Simulation summary

amorphous InGaZnO4 with 6.9 OH per nm², reaction O-H* + SnMe4 → O-SnMe3* + CH4 (first ligand exchange), 1.16 nm² cell by transition-state theory on rev-vdW-DF2//r2SCAN+rVV10 (remark: r2SCAN+rVV10 missed its lab check on barriers; one patch of a glass that a learned potential made) → log_10 k(100 °C) for barrier crossing by the adsorbed reactant (k in s⁻¹) -0.3, log_10 k(200 °C) for barrier crossing by the adsorbed reactant (k in s⁻¹) 2.4, log_10 k(300 °C) for barrier crossing by the adsorbed reactant (k in s⁻¹) 4.1, log_10 k(400 °C) for barrier crossing by the adsorbed reactant (k in s⁻¹) 5.4